Computed values

When Sn5La8Te (#82) is calculated with r2SCAN, the E_form is -1.0 eV per atom.

We ran r²SCAN's bands fitted to HSE06's (with spin-orbit coupling) on chalcopyrite BeGeP2 (temperature: 300, bands: hse06, carriers: holes, doping: 19) and found that its HSE06 band gap of the underlying bands, including spin–orbit coupling is 1.56 eV.

When CeBa3Te7 (#44) is calculated with r²SCAN+rVV10, the net magnetization is 0.0 μB per atom.

We ran Boltzmann equation in r²SCAN on Zn2CdMg2Se5 (#119) and found that its wave-like tunneling fraction of the lattice thermal conductivity at 300 K from the Boltzmann transport equation with r2SCAN is 2.00 %, its lattice thermal conductivity anisotropy κ_max/κ_min at 300 K (r2SCAN) is 1.86, its smallest principal value of the lattice thermal conductivity tensor at 300 K calculated with the r²SCAN functional is 4.55 W/m·K, its mean fractional phonon linewidth ⟨Γ/ω⟩ at T = 300 K from r²SCAN is 1.0 % and its average lattice thermal conductivity at 300 K from the Boltzmann transport equation with r2SCAN is 7.17 W/m·K.

We ran r2SCAN on ordered Zr0.75Ti0.25O2 (#121) and found that its optical dielectric constant calculated with r2SCAN is 5.25.

When DyTb6Te8 (#225) is calculated with r²SCAN+rVV10, the E_form is -1.6 eV per atom.

We ran Meep, on r²SCAN with the gap of HSE06 on Ta4Cu2O11 (#15) and found that its flat-lens zone efficiency η under 633 nm illumination is 48.4 %.

When ZnSbO3 (#146) is calculated with r2SCAN, the average volume per atom is 12 Å^3/atom.

We ran Boltzmann equation in r²SCAN on CuY4I5 (#12) and found that its wave-like tunneling fraction of the lattice thermal conductivity at 300 K from the Boltzmann transport equation with r2SCAN is 6.69 % and its r2SCAN BTE mode-averaged phonon linewidth normalized by frequency at 300 K is 2.09 %.

When YCu2Si2 (I4/mmm) is calculated with PBEsol, the E_form is -0.7 eV per atom.

We ran PBEsol on an AlV2N(10-10) slab (#194) and found that its work function is 4.1 eV.

When Pd4Li3 (#139) is calculated with r²SCAN+rVV10, the incompressibility is 98 GPa.